Simulation summary

Fe2K5P4 in No. 23
functional: DFT-r2SCAN
remark: the magnetic order is undecided
net moment: 0.00 μB per atom

La2CuSnO6 in P21/c
functional: r2SCAN+rVV10
largest atomic moment: 0.54 μB
magnetisation: 0.00 T
lead of parallel spins over the best other order: -110 meV per magnetic atom